orthorhombic Mg6CuSn intermetallic [Amm2] ((001) in-plane biaxial strain of +1%) was studied in PBE, where its cell volume per atom equals 21.5 A^3/atom. YInSc2Al2N6 [C2] (+1.6% uniaxial strain along [010]) was studied in PET-OMAD-S (machine-learned potential), where its cell volume per atom equals 11.1 A^3/atom.